Relaxed structures from a DFT study of Fe at the coincidence interface of Mo(110) with β-Si3N4(0001)

They can include metastable forms and reference structures, such as a clean host or a free molecule. Learned potentials proposed many of the starting structures, and made any amorphous part.

A slab (FeMo90N64Si48, net moment 3.9 μB), relaxed in r2SCAN with the first 43 atoms held:
203
Lattice="0 7.7175 0 -13.6428 0 0 0 0 36.51" pbc="T T F"
N -2.222 1.028 15.489
N -11.529 1.501 15.456
N -6.637 1.457 15.515
Si -1.19 2.458 15.539
N -9.056 4.964 15.523
N -4.761 5.199 15.489
N -13.46 5.405 15.544
Si -8.401 1.648 15.637
Si -4.013 3.615 15.604
N -2.261 3.849 15.639
Si -1.586 5.47 15.646
Si -10.848 7.625 15.613
Si -7.99 6.339 15.655
N -9.079 0.025 15.752
Si -12.052 2.371 16.849
Si -2.784 0.249 16.934
Si -5.623 1.343 16.92
N -0.108 2.521 16.851
Si -5.175 6.053 16.932
N -4.514 7.683 16.855
N -8.998 2.539 17.006
N -4.45 2.666 16.996
N -11.335 4.028 17.02
Si -9.538 4.213 17.011
Si -12.49 5.491 16.966
N -6.906 6.341 17.044
N -11.491 6.929 17.059
N -2.11 6.243 17.164
Mo -10.009 7.399 18.808
Mo -0.08 2.378 18.908
Mo -10.734 2.497 18.911
Mo -8.019 2.453 18.875
Mo -2.741 2.455 18.899
Mo -0.84 5.131 18.929
Mo -3.559 5.167 18.913
Mo -12.633 7.645 18.93
Mo -7.268 7.608 18.887
Mo -5.392 2.706 18.978
Mo -6.336 5.132 18.998
Mo -1.684 7.586 19.049
Mo -4.545 7.692 19.109
Mo -11.815 4.852 19.179
Mo -9.018 5.067 19.243
Fe -0.245 1.115 6.641
N -2.325 4.326 6.63
N -9.19 0.077 6.743
Si -0.74 3.554 6.795
N -1.784 7.689 6.817
N -11.933 1.258 6.937
N -6.682 1.482 6.908
N -9.162 4.971 6.929
N -4.938 5.332 6.857
Si -11.011 7.532 6.872
Si -3.948 4.093 7.104
N -0.032 5.174 7.101
Si -1.598 5.951 7.119
Si -8.265 1.472 7.164
Si -8.346 6.333 7.166
N -4.577 0.072 8.216
Si -5.609 1.502 8.202
Si -5.354 6.171 8.23
Si -2.823 0.072 8.308
Si -12.096 2.276 8.31
N -0.262 2.55 8.298
N -4.417 2.867 8.253
N -11.414 3.871 8.252
Si -9.645 4.098 8.273
N -8.982 2.449 8.37
Si -12.472 5.27 8.361
N -7.122 6.412 8.371
N -11.414 6.67 8.376
N -2.304 6.188 8.654
N -2.267 0.997 9.714
N -6.59 1.534 9.748
N -4.895 5.269 9.747
N -9.122 0.028 9.779
N -11.649 1.424 9.769
Si -8.366 1.646 9.823
Si -1.267 2.425 9.751
Si -4.066 3.702 9.779
N -2.297 3.821 9.816
N -9.125 4.89 9.795
Si -8.083 6.314 9.841
Si -10.892 7.547 9.796
N -13.441 5.315 9.851
Si -1.573 5.404 9.936
N -4.571 0.009 11.185
Si -2.808 0.181 11.191
Si -5.613 1.439 11.186
Si -12.128 2.282 11.2
N -0.251 2.416 11.192
N -4.547 2.84 11.216
N -11.399 3.887 11.232
Si -9.636 4.073 11.236
Si -5.309 6.12 11.197
N -8.873 2.48 11.26
Si -12.437 5.311 11.265
N -7.075 6.315 11.261
N -2.057 6.309 11.332
N -11.375 6.723 11.263
N -2.289 1.03 12.633
N -11.61 1.446 12.637
N -6.603 1.466 12.647
Si -1.234 2.445 12.642
N -4.817 5.256 12.643
N -9.093 0.032 12.732
Si -8.365 1.638 12.705
Si -4.036 3.671 12.671
N -2.274 3.863 12.703
N -9.107 4.913 12.678
N -13.426 5.344 12.713
Si -8.05 6.326 12.718
Si -10.851 7.572 12.698
Si -1.557 5.47 12.755
N -4.566 0.001 14.107
Si -2.806 0.193 14.076
Si -5.611 1.427 14.082
Si -12.103 2.323 14.05
N -0.224 2.448 14.065
N -8.862 2.483 14.149
N -4.526 2.812 14.114
N -11.38 3.931 14.148
Si -9.605 4.087 14.126
Si -12.421 5.352 14.13
Si -5.285 6.102 14.088
N -7.044 6.315 14.153
N -2.078 6.309 14.184
N -11.358 6.758 14.164
Mo -11.741 1.157 21.085
Mo -9.005 1.201 21.11
Mo -1.759 3.776 21.105
Mo -13.569 6.318 21.148
Mo -6.295 1.241 21.184
Mo -3.562 1.245 21.162
Mo -0.847 1.193 21.209
Mo -12.669 3.71 21.194
Mo -7.19 3.77 21.232
Mo -4.475 3.813 21.184
Mo -10.841 6.346 21.191
Mo -2.662 6.338 21.179
Mo -8.094 6.413 21.231
Mo -5.404 6.36 21.187
Mo -9.903 3.725 21.252
Mo -13.573 2.464 23.394
Mo -10.84 2.468 23.404
Mo -8.107 2.479 23.422
Mo -5.373 2.492 23.408
Mo -2.656 2.498 23.402
Mo -11.759 5.054 23.41
Mo -9.029 5.063 23.431
Mo -6.299 5.058 23.419
Mo -3.565 5.067 23.401
Mo -0.836 5.051 23.394
Mo -12.655 7.618 23.407
Mo -9.944 7.636 23.399
Mo -7.205 7.642 23.4
Mo -4.473 7.639 23.413
Mo -1.748 7.632 23.392
Mo -11.754 1.195 25.629
Mo -9.024 1.2 25.642
Mo -6.294 1.205 25.641
Mo -3.562 1.203 25.63
Mo -0.836 1.2 25.624
Mo -12.661 3.769 25.632
Mo -9.935 3.769 25.634
Mo -7.202 3.774 25.643
Mo -4.473 3.777 25.641
Mo -1.745 3.771 25.627
Mo -13.574 6.343 25.63
Mo -10.843 6.345 25.643
Mo -8.116 6.35 25.645
Mo -2.654 6.345 25.633
Mo -5.383 6.354 25.639
Mo -13.572 2.485 27.871
Mo -10.845 2.488 27.879
Mo -8.117 2.487 27.88
Mo -5.382 2.485 27.879
Mo -2.654 2.485 27.873
Mo -11.755 5.057 27.874
Mo -9.024 5.062 27.883
Mo -6.294 5.058 27.88
Mo -3.565 5.058 27.875
Mo -0.837 5.058 27.875
Mo -12.664 7.632 27.875
Mo -9.938 7.631 27.878
Mo -7.205 7.634 27.881
Mo -4.476 7.63 27.877
Mo -1.749 7.63 27.874
Mo -11.757 1.201 30.003
Mo -9.026 1.202 30.006
Mo -6.294 1.199 30.003
Mo -3.563 1.201 30.005
Mo -0.838 1.202 30.004
Mo -12.661 3.774 30.005
Mo -9.938 3.772 30.005
Mo -7.203 3.774 30.004
Mo -4.471 3.773 30.003
Mo -1.743 3.774 29.999
Mo -13.573 6.344 30.002
Mo -10.845 6.348 30.007
Mo -8.118 6.344 30.005
Mo -5.384 6.346 30.004
Mo -2.656 6.347 30.001
